Q: What does r²SCAN give for Ca₂YRuO₆ (space group C2/m) (in the unit cell of Ca₂ScRuO₆)?
A: The magnetization M is 0.30 μB/atom.

Q: What does GGA-PBEsol give for LaRu₂FeO₆ (space group R3) (biaxially strained by -1.2% in the (0001) plane)?
A: The magnetization M is 0.30 μB/atom.

Task: estimate the r²SCAN result for Co3PtNi2 (space group I41/amd) (-1.2% biaxial strain in the (001) plane).
Answer: magnetization M 1.24 μB/atom

Q: What does MS-B86bl give for LaFeSe₃ (space group Pnma)?
A: The magnetization M is 0.55 μB/atom.

Q: What does GGA-PBEsol give for NbMn₃Ga₂C₂ (space group P3m1) (opposite spins on successive (112̄0) layers)?
A: The magnetization M is 0.00 μB/atom.

Q: What does TM give for CrRh₂Pb (space group I4/mmm) (biaxially strained by +1% in the (001) plane)?
A: The magnetization M is 0.00 μB/atom.

Task: estimate the BLYP result for MnAuLi (space group I4mm) (moments aligned ↑↑↓).
Answer: magnetization M 0.42 μB/atom

Task: estimate the r²SCAN result for BaMoPO₆ (space group P3̄1c).
Answer: magnetization M 0.11 μB/atom

Q: What does GGA-PBEsol give for MnFeRhGe (space group F4̄3m)?
A: The magnetization M is 1.01 μB/atom.

Task: estimate the MS-B86bl result for Sr2Co3Ag4 (space group Fmmm) (remark: not the ground state).
Answer: magnetization M 0.49 μB/atom

Task: estimate the DFT-LDA result for Co₆Cu₂AgAl₆ (space group Fmmm).
Answer: magnetization M 0.42 μB/atom

Q: What does GGA-PBEsol give for CoFe₅ (space group Amm2) (in the unit cell of CoNi₅) (remark: doubtful)?
A: The magnetization M is 0.13 μB/atom.